{"formula": "tetragonal AgAuBaMg2", "sg": "#107", "xc": "HSEsol", "calculated band gap E_g [eV]": 0.00}
{"formula": "ZrNbSb", "sg": "Pnma", "case": "(100) surface, 11.0 Å film", "xc": "HSEsol", "calculated band gap E_g [eV]": 0.00}